HSE06 hybrid DFT predicts that a slab cut parallel to the (101̄0) plane of Zr₈NO₂ (around 12 Å in thickness, indices relative to the ordered structure's axes, outermost O exchanged for Se) has a calculated band gap E_g of 0.00 eV.
AM05 gives a neutral In vacancy (site 4 of 4) in In4GaAs5 (Cm) (30-atom cell) a largest single-site spin moment (m_max) of 0.186 μ_B.
OFR2 predicts that ordered GeSe₀.₅Te₀.₅ (Pmc2₁, No. 26) has an average electron effective mass of 0.23 m_e.
r2SCAN meta-GGA gives Nb(Se) in Li₄SeO₅ (C2/c, No. 15) (1-in-4 replacement) a calculated largest gap near E_F of 3.494 eV and a calculated occupied-unoccupied gap of 0.000 eV.
r2SCAN meta-GGA gives Sn substituting for Sb in a sheet of SbSe2 (1 in 12) a vacuum work function of 5.44 eV.
rev-vdW-DF2 predicts that Cr3TeSe8 (P-3m1) has an E_f of -0.31 eV atom⁻¹.
r2SCAN meta-GGA predicts that Vac(Y) (q = 0) (site 2 of 2) in YNiB₄ (I4/mmm, No. 139) (24-atom simulation cell) has a density of states within about 0.4 eV of the Fermi energy of 0.239 states/eV per atom.
HSE06 hybrid DFT predicts that MgBeZn₂Te₄ (Pm, No. 6) has a calculated band gap E_g of 2.68 eV.
r2SCAN meta-GGA gives Sr(Ba) (10-fold site) in Ba₂GeBi₂ (C2/m, No. 12) (1-in-12 replacement) a calculated occupied-unoccupied gap of 0.000 eV.
GGA-PBEsol predicts that a neutral B interstitial in TaWRu6 (P4/mmm) (32-atom cell, from the pure elements) has a defect formation energy of -1.19 eV.
GGA-PBEsol predicts that the (001) surface of Hf2TiO6 (P42/mnm) (9.4 Å film) has an electron affinity χ of 2.36 eV.
r2SCAN+rVV10 predicts that a sheet of Zr2Pt3Se10 (C2/m) (2 layers) has an electron affinity χ of 4.80 eV.
MACE-MPA-0 (machine-learned potential) predicts that the (101̄0) facet of cadmium(II) oxide (P6₃/mmc, No. 194) (10.0 Å thick film) has a surface energy σ of 0.63 J m-2. When CdO (Fm-3m) is measured, the mean surface energy is 0.5 J/m² (rough surface enthalpy from heat of dissolution of powder, heat of solution calorimetry).
HSE06 hybrid DFT gives the (010) surface of TiNi2CuAl2 (Amm2) (8.5 Å film) (remark: doubtful: it includes the strain energy of another functional's geometry) a surface energy σ of 1.51 J m-2.
GGA-PBEsol predicts that Zn₂Si₂P₃Sb (C2, No. 5) has a polycrystalline shear modulus in the Voigt-Reuss-Hill approximation of 47.54 GPa, an E_VRH of 119.2 GPa, a Voigt-Reuss-Hill Poisson ratio ν_VRH of 0.254, a polycrystalline longitudinal sound velocity of 5.956 km/s, a transverse sound velocity v_t of the polycrystalline aggregate of 3.421 km/s and a Debye temperature Θ_D from the average sound velocity of 413.2 K.
DFT-LDA gives Ca(In) (q = 0) in CaIn₃ (P6₃/mmc, No. 194) (24-atom host supercell, Ca-rich regime) (remark: doubtful: it includes the strain energy of another functional's geometry) a defect formation energy of -0.89 eV.
r2SCAN+rVV10 predicts that Vac(O) (q = 0) (site 3 of 3) in LiBa₅Nb₄O₁₅ (R3̄m, No. 166) (25-atom supercell, elemental reference states) has a defect formation energy of 6.69 eV.
GGA-PBEsol predicts that the (010) surface of Sr6SeTe5 (C2/m) (13.9 Å film) has an ionization energy of 4.26 eV.
r2SCAN meta-GGA gives Ag2ZnBr4 (P-42m) a Debye temperature Θ_D from the average sound velocity of 100.9 K.
GGA-PBEsol gives P(S) (next to 3 Pt) in a sheet of VPt₃S₂Se₆ (1-in-6 replacement) a calculated occupied-unoccupied gap of 0.086 eV.
HSE06+D3(BJ) predicts that HfTi₄Se₈Te₂ (P3̄m1, No. 164) has a density of states within about 0.4 eV of the Fermi energy of 0.242 states/eV per atom.
MACE-MPA-0 (machine-learned potential) gives TaMoWAl (I4/mmm) an E_f of -0.07 eV atom⁻¹.
SevenNet-0+D3(BJ) (machine-learned potential) gives Cl substituting for Te (site 5 of 7) in Bi2Sb4S2Te7 (P3m1) (1 in 21) a substitution energy E_sub of -1.05 eV.
WC predicts that the (001) facet of LiCaSb (Pnma, No. 62) (8.2 Å thick film) has an ionization energy of 2.55 eV.
TM gives K₂CuNiF₆ (I4/mmm, No. 139) (remark: doubtful) a largest single-site spin moment (m_max) of 1.538 μ_B.
HSE06 hybrid DFT predicts that the (110) facet of alpha-lithia (8.1 Å thick film) has a surface energy σ of 1.02 J m-2.
GGA-PBEsol gives the (100) surface of BaNiZnAs2 (I-4m2) (8.2 Å film) a vacuum work function of 3.88 eV.
rev-vdW-DF2 gives Li(Ag) in hcp elemental silver (1-in-36 replacement) a density of states within about 0.4 eV of the Fermi energy of 0.281 states/eV per atom.
DFT-LDA gives the (110) facet of TaMoNiAl (F4̄3m, No. 216) (10.8 Å thick film) a vacuum work function of 4.69 eV.
optB88-vdW gives Cl(S) in tungsten sulfoselenide (P6̄m2, No. 187) (1-in-8 replacement) (remark: doubtful: it includes the strain energy of another functional's geometry) a substitution energy E_sub of 1.50 eV.
HISS predicts that Cd(Al) (3-fold site) in Ga₂AlN₂As (P3m1, No. 156) (1-in-6 replacement) has a density of states within about 0.4 eV of the Fermi energy of 0.052 states/eV per atom.
HISS gives La4Te3S (R-3m) a density of states within about 0.4 eV of the Fermi energy of 0.458 states/eV per atom.